When CrVSi4 [P4/mmm] is calculated with DFT-r2SCAN, the net magnetic moment is 0.00 μB/atom.
When CoBaF6 [R-3m] is calculated with DFT-r2SCAN, the net magnetic moment is 0.00 μB/atom.
We ran r2SCAN+D4 on LiBiSe2 [R-3m] and found that its net magnetic moment is 0.00 μB/atom.
When Eu4Sb2O [I4/mmm] is calculated with r2SCAN+rVV10, the net magnetic moment is 4.00 μB/atom.
When Na7Co4O12 [C2] is calculated with DFT-r2SCAN (remark: the magnetic order is undecided), the net magnetic moment is 0.22 μB/atom.
We ran r2SCAN+U+rVV10 on CrInCl3 [Cc] and found that its net magnetic moment is 0.00 μB/atom.
When Co3FeY2 [P63/mmc] is calculated with DFT-PBE, the net magnetic moment is 0.82 μB/atom.
We ran DFT-PBE on Hf2Ho3B10 [P6/mmm] (remark: 4f moments left out) and found that its net magnetic moment is 0.00 μB/atom.
We ran DFT-r2SCAN on UBe4N4 [I4/m] and found that its net magnetic moment is 0.00 μB/atom.
We ran DFT-r2SCAN on CaBa5 [P63/mmc] and found that its net magnetic moment is 0.06 μB/atom.
We ran DFT-r2SCAN on Zn3Be4Cu7 [P4/mmm] and found that its net magnetic moment is 0.00 μB/atom.
When Cs3(N3)Se [P-421m] is calculated with DFT-r2SCAN, the net magnetic moment is 0.00 μB/atom.
When BiMnO3 [Pc] is calculated with r2SCAN+U+rVV10, the net magnetic moment is 0.80 μB/atom. Experimentally, BiMnO3 (monoclinic perovskite, C2/c) has a saturation moment per atom of 0.72 μB.
We ran DFT-r2SCAN on Pt4BaB4 [I4/m] and found that its net magnetic moment is 0.00 μB/atom.
We ran DFT-r2SCAN on Os5NiP [P4/mmm] and found that its net magnetic moment is 0.00 μB/atom.
When Al4Mn3CaO12 [Im-3] is calculated with r2SCAN+U, the net magnetic moment is 0.55 μB/atom.
When Mn2BaSb2 [I4/mmm] is calculated with r2SCAN+rVV10, the net magnetic moment is 0.00 μB/atom.
When CoMn2Ge2 [C2/m] is calculated with DFT-r2SCAN, the net magnetic moment is 1.50 μB/atom.
When ULuSr2O6 [P21/c] is calculated with r2SCAN+U (remark: the magnetic order is undecided), the net magnetic moment is 0.10 μB/atom.
When TlCs2Cl6 [Fm-3m] is calculated with r2SCAN+rVV10, the net magnetic moment is 0.11 μB/atom.
When CrYP [P4/nmm] is calculated with DFT-r2SCAN, the net magnetic moment is 0.00 μB/atom.
When TiHfH6 [Pmna] is calculated with DFT-r2SCAN, the net magnetic moment is 0.00 μB/atom.
We ran DFT-r2SCAN on GaNd3O6 [Cmc21] (remark: 4f moments left out) and found that its net magnetic moment is 0.00 μB/atom.
We ran DFT-r2SCAN on GaBaGe5 [Cm] and found that its net magnetic moment is 0.00 μB/atom.